Computed values

Within SOGGA11, the Ga_B defect in YbBO3 in R-3c (1 in 8) is found to have a ΔE_sub of 3.48 eV.

Within LDA, the Ge_Co defect in hcp Co in P6_3/mmc (1 in 36) (remark: doubtful: it includes the strain energy of another functional's geometry) is found to have a ΔE_sub of -0.56 eV.

The Pb_As defect (site 2 of 5) in BeAs2 in C2/c (1 in 16) was studied in PBEsol, where its ΔE_sub equals 1.37 eV.

The Rh_Mo defect in 3R-MoS2 in R3m (1 in 16) was studied in PET-OMat-S+D3(BJ) (machine-learned potential), where its ΔE_sub equals 3.21 eV.

The Ni_Au defect in Au2Zn3 in P-3m1 (1 in 18) was studied in MACE-MPA-0 (machine-learned potential), where its ΔE_sub equals 0.19 eV.

Within PBEsol, the Te_P defect (site 2 of 2) in MgP2 in Pna2_1 (1 in 16) is found to have a ΔE_sub of 1.04 eV.

The Co_B defect in wurtzite BP (1 in 24) was studied in r²SCAN+rVV10, where its ΔE_sub equals 2.75 eV.

Within N12, the Hf_Ta defect (site 3 of 4) in Ta2WAlC2 in P3m1 (1 in 16) (remark: doubtful: it includes the strain energy of another functional's geometry) is found to have a ΔE_sub of -0.27 eV.

Within rVV10, the Te_As defect in Li2ThAs2 in P-3m1 (1 in 18) (remark: doubtful: it includes the strain energy of another functional's geometry) is found to have a ΔE_sub of 0.11 eV.

The Al_Ir defect in A15 Cr3Ir (1 in 8) was studied in PBEsol, where its ΔE_sub equals -0.16 eV.

Within r2SCAN, the B_C defect (site 3 of 3) in Hf4NbC5 in R-3m (1 in 20) is found to have a ΔE_sub of 0.57 eV.

The Bi_Sn defect in Cu2CdSnS2Se2 in Fmm2 (1 in 4) was studied in MACE-MPA-0 (machine-learned potential), where its ΔE_sub equals 0.81 eV.

Si substituting for Sb in NaGeSb in P63mc (1 in 8) was studied in PBEsol (remark: doubtful), where its ΔE_sub equals 0.60 eV.

Within SG4, Ru substituting for Mo in MoN in P3m1 (1 in 18) (remark: doubtful: it includes the strain energy of another functional's geometry) is found to have a ΔE_sub of 1.69 eV.

Within BEEF-vdW, the Co_Mo defect in Mo2C in P-31m (1 in 18) (remark: doubtful: it includes the strain energy of another functional's geometry) is found to have a ΔE_sub of 0.93 eV.

The Zn_Cd defect (next to 3 S and 3 Se) in PbCd4S3Se2 in C2/m (1 in 12) was studied in AM05 (remark: doubtful: it includes the strain energy of another functional's geometry), where its ΔE_sub equals 0.18 eV.